DFT results

## PtTi3N2 (P63/mmc)
r²SCAN results
mass density: 8.72 g/cc
E_compound − E_competing phases: 52 meV atom⁻¹
E_coh: 6.47 eV/atom
total density of states (TDOS) at EF: 0.43 per eV per atom

## Ag3PbF6 (R-3)
r²SCAN results
mass density: 6.31 g/cc
E_compound − E_competing phases: 69 meV atom⁻¹
E_coh: 3.22 eV/atom